Calculated properties

BaSrGa2Ge2 in P4mm by DFT-PBEsol => volume 26.5 Å³/atom
Te4As3PI4 in P3m1 by PET-OMat-S+D3(BJ) (machine-learned potential) => bulk modulus 21 GPa
Mo2Sn3Sb in Fmm2 by HISS => density of states within about 0.2 eV of the Fermi level 0.283 states/eV per atom
B3 BeTe by DFT-PBEsol => computed smallest direct gap 3.605 eV; vs measured: smallest direct gap 4.1 eV (zinc blende, 300 K, optical reflection)
Bi2O2S in P-3m1, -2% biaxial strain in the (0001) plane by DFT-HSE06 => strain normal to the (0001) plane 2.015 %
HfSnSSe3 in P3m1, under 1 GPa by HSE06+D3 (remark: doubtful: two programs disagree under rev-vdW-DF2) => computed band gap 0.93 eV
α-Li2O, (110)-plane biaxial strain: -4.5% by WC => energy relative to the unstrained cell 21.12 meV/atom, mean in-plane stress, positive in tension -9.776 GPa
CsMgSbBr6 in P312 by DFT-PBEsol (remark: without LO-TO splitting) => top optical phonon 250 cm-1
Ga2TaNbO8 in Cm by DFT-PBEsol => shear modulus (Hill average) 64.75 GPa, Young's modulus (Hill average) 174.0 GPa, highest zone-centre vibration of the computed cell 918.2 cm⁻¹, energy of mixing from GaNbO4 and GaTaO4 in the C2/m structure 0.150 meV/atom, Poisson's ratio (Hill average) 0.343, longitudinal speed of sound in a polycrystal 6.715 km/s
GaAlIn2SbAs3 in Pmm2 by DFT-PBEsol => lowest optical phonon at the zone centre (negative if imaginary) 49.63 cm⁻¹
Au3Cu in Pm-3m, +3.6% shear strain between [110] and [001] by DFT-HSE06 (remark: doubtful: the k-mesh, or the interpolation on it, may be too coarse) => density of states within about 0.2 eV of the Fermi level 0.262 states/eV per atom, mean Fermi velocity 10.18 10⁵ m/s
AgHS in Aem2, (100)-plane biaxial strain: -0.75% by DFT (LDA) (remark: doubtful: it relaxed to a cell whose proportions differ from the given one's by over 8%) => lowest optical phonon at the zone centre (negative if imaginary) 52.96 cm⁻¹
Ti4Zn in I4/mmm, (100)-plane biaxial strain: +1.2% by AM05 => density of states within about 0.2 eV of the Fermi level 1.179 states/eV per atom, energy relative to the unstrained cell 2.682 meV/atom, mean in-plane stress, positive in tension 2.305 GPa
In2Al4N5P in P3m1 by DFT-r2SCAN => lowest optical phonon at the zone centre (negative if imaginary) 51.03 cm⁻¹
RbBi2 in Fd-3m, at the lattice parameters of CsBi2 by DFT-PBEsol => computed band gap 0.00 eV; vs measured: unstrained RbBi2 (Fd-3m): band gap 0 eV (a metal, no gap)
Cd5SeTe4 in I-4m2 by DFT-PBEsol => elastic constant C13 37.37 GPa, elastic constant C33 53.57 GPa, elastic constant C44 19.90 GPa, Poisson's ratio (Hill average) 0.351, longitudinal speed of sound in a polycrystal 3.272 km/s, transverse speed of sound in a polycrystal 1.567 km/s
Cu2CdSnS2Se2 in C2, (001)-plane biaxial strain: -0.75% by PET-OMAD-S (machine-learned potential) => volume 22.1 Å³/atom
InGaSbN in P4/nmm by DFT-HSE06 => density of states within about 0.2 eV of the Fermi level 0.211 states/eV per atom
Cs3Nb2BiO9 in P-3m1 by DFT-PBEsol (remark: doubtful) => hole mass (harmonic mean over directions) 1.378 m_e
KYO2 in P63/mmc by DFT-r2SCAN => computed band gap 4.69 eV
Ag2ZnGeSe4 in I-4 by DFT-PBEsol => energy of formation -0.29 eV/atom
Sn5Pb2Si3 in R3m, at the lattice parameters of Sn5Ge2Si3 by DFT-r2SCAN (remark: without LO-TO splitting) => top optical phonon 378 cm-1
BaSn2O3 in C2/c by DFT-r2SCAN => hole mass (harmonic mean over directions) 0.731 m_e
Ge3Si5 in P-4m2 by HSE12s => computed smallest direct gap 1.126 eV